formula & symmetry & case & method & result \\
\hline
tetragonal AlInSb$_2$ & P$\bar{4}$m2, No. 115 & - & r2SCAN+rVV10 & formation energy per atom -0.21 eV/atom \\
YBi2SbTe6 & F222 & - & r2SCAN+rVV10 & volume 35.7 Å³/atom \\
Sr$_{2}$PtHg & No. 38 & - & r2SCAN+rVV10 & volume 29.0 Å³/atom \\
orthorhombic Fe$_2$NiO$_6$Sn & Pnnm, No. 58 & - & r2SCAN+U & bulk modulus B$_0$ 186 GPa \\
monoclinic RhTe$_4$Zr & P2/c, No. 13 & - & r2SCAN+rVV10 & magnetic moment per atom 0.00 μB/atom \\
monoclinic Cr$_7$Ge & C2/m, No. 12 & - & r²SCAN & largest site-resolved magnetic moment 2.71 Bohr magnetons; magnetization 0.00 T; magnitude of the spin polarization at the Fermi level 0.00 % \\
monoclinic O$_6$SbSn$_2$ & P2$_1$/c, No. 14 & - & r2SCAN+rVV10 & calculated direct band gap 1.59 eV \\
rhombohedral Cr$_6$Lu$_2$N$_9$Sc & R$\bar{3}$, No. 148 & - & HSE & largest site-resolved magnetic moment 2.50 Bohr magnetons; magnetization 0.00 T; FM stabilisation energy against the most favourable competing order -154 meV per magnetic atom \\
tetragonal GaO$_4$V$_2$ & I4$_1$md, No. 109 & - & r2SCAN+U & shear modulus G 79 GPa; E 210 GPa \\
hexagonal BCoTa & P$\bar{6}$2m, No. 189 & no spin & r²SCAN & ρ 12.91 g/cc; cohesive energy E$_c$ 6.85 eV/atom; total DOS at the Fermi energy 0.88 per eV per atom \\
Sr2CdAs2 & Cmc21 & (130) surface & r2SCAN+rVV10 & surface energy per unit area 0.78 J/m² \\
Th2Mn3Al & R-3m & (01-15) surface & r²SCAN & work function φ 3.42 eV \\